Compound	Symmetry	Case	Method	Remark	Result	measured
tetragonal BaPt3B	P4mm, #99	-	PET-OMat-S (machine-learned potential)	-	lowest zone-center optical phonon frequency (negative if imaginary) 76.73 cm⁻¹	-
triclinic C22H18Cl2N2Pd	P-1, #2	at 6 GPa	HSE06+D3(BJ)	-	theoretical band gap 3.5 eV	-
orthorhombic CrRuP	Pnma, #62	at 5 GPa	PBEsol	-	atomic volume 12 Å3/atom	-
orthorhombic AgS2TaO7	Cmcm, #63	+1.6% biaxial strain in the (100) plane	r²SCAN0	-	theoretical band gap 4.6 eV	-
trigonal BaMgCu2P2	P-3m1, #164	-	SevenNet-0 (machine-learned potential)	-	atomic volume 19 Å3/atom	-
tetragonal ScPd6Sb	P4/mmm, #123	-	PBEsol	-	heat of formation -0.6 eV/atom	-
trigonal LiGeBiS3	P3m1, #156	-	MACE-MPA-0 (machine-learned potential)	-	single-crystal elastic constant C44 15.45 GPa; VRH Poisson's ratio 0.326	-
tetragonal TaVCo	P4/nbm, #125	-	PBEsol	-	single-crystal elastic constant C33 377.1 GPa; single-crystal elastic constant C44 66.45 GPa; VRH Poisson's ratio 0.355; polycrystalline longitudinal sound velocity 5.289 km/s; polycrystalline transverse sound velocity 2.505 km/s; θD^el 350.4 K	-
Ag2HfS2Se	C2/m	+1% uniaxial strain along [010]	HSE06	-	lattice parameter a 19.52 Å; b lattice parameter 3.887 Å; cell parameter along the c axis 7.350 Å; ρ_calc 6.401 g/cc; ⟨dNN⟩ 2.475 Å; minimum first-shell distance around Se 2.565 Å	-
triclinic C8H7BrO2Ru	P-1, #2	at 4 GPa	rVV10	-	theoretical smallest valence-to-conduction band gap at the same k-point 2.289 eV	-
hexagonal InSnCrH6	P-6m2, #187	-	rVV10	-	total magnetic moment per atom 0.1 μ_B/atom	-
rhombohedral Ba3PtO4	R-3c, #167	-	PBEsol	-	heat of formation -2.0 eV/atom	-
Rb2TeCl4Br2	I4/mmm	+0.8% uniaxial strain along [110]	HSE06	-	lattice parameter a 7.537 Å; cell parameter along the c axis 10.65 Å; ρ_calc 3.295 g/cc; ⟨dNN⟩ 2.843 Å; minimum first-shell distance around Te 2.532 Å; longest Te–neighbour distance in the first coordination sphere 2.697 Å	-
tetragonal HfZrCo2Pt2Zn2	P-4m2, #115	on the lattice of HfZrCo2Ni2Zn2	HSE06	-	density of electronic states g(E) within roughly 0.2 eV on either side of the Fermi level 0.223 states/eV per atom; spin polarization around the Fermi energy 94.00 %; maximum atom-resolved spin moment 1.516 μ_B	-
rhombohedral SrReF6	R-3m, #166	-	TM	doubtful	electron effective mass m* 4.91 mₑ	-
rhombohedral CS2	R-3c, #167	at 1 GPa	HSE06+D3	-	atomic volume 25 Å3/atom	-
cubic ZrC12	Fm-3m, #225	on the lattice of ZrB12	LDA	-	density of electronic states g(E) within roughly 0.4 eV on either side of the Fermi level 0.508 states/eV per atom	-
orthorhombic KAsNb2O6	Amm2, #38	at 6 GPa	WC	-	density of electronic states g(E) within roughly 0.2 eV on either side of the Fermi level 0.405 states/eV per atom	-
Li3CdIr4Rh4Al4	P-43m	-	SevenNet-0 (machine-learned potential)	-	Voigt–Reuss–Hill shear modulus 57.73 GPa; VRH Young's modulus 157.4 GPa; single-crystal elastic constant C11 243.7 GPa; single-crystal elastic constant C12 166.0 GPa; single-crystal elastic constant C44 75.27 GPa; VRH Poisson's ratio 0.363	-
BaAgLiSe2	Cmme	-	r2SCAN	-	atomic volume 25 Å3/atom	-
Mg4SSe2Te	Ama2	-	N12	-	heat of formation -1.0 eV/atom	-
trigonal Mg2PbCl6	P-31m, #162	+3% biaxial strain in the (0001) plane	PET-OMAD-S (machine-learned potential)	-	atomic volume 25 Å3/atom	-
tetragonal LaCuOSe	P4/nmm, #129	-	PBEsol+U	-	theoretical smallest valence-to-conduction band gap at the same k-point 1.919 eV	band gap 2.82 eV (tetragonal, direct)
WMo3S6Se2	Imm2	-	r²SCAN+SOC	-	theoretical band gap 0.8 eV	-